disilver selenide (space group I4/mmm, no. 139), +1% (001) biaxial strain | DFT-PBE (remark: without LO-TO splitting) | highest Γ-point phonon frequency: 74 cm^-1
niobium(IV) sulfide, atomically thin sheet, with the lattice vectors of MoS₂ | hybrid DFT (HSE06) (remark: doubtful: this k-mesh is coarse for a metal) | electron work function: 5.41 eV
Zn₄ZrSb₂As₂ (space group P4/mmm, no. 123), -1.5% (001) biaxial strain | DFT (r2SCAN) | volume: 22.0 A^3/atom
BaPbZr2O6 (space group Pmm2), -1.5% biaxial strain in the (010) plane | DFT-PBE | maximum first-shell Ba–neighbour separation r_max: 3.146 Å | lattice strain Δd/d_0 of the (010) planes: 0.972 %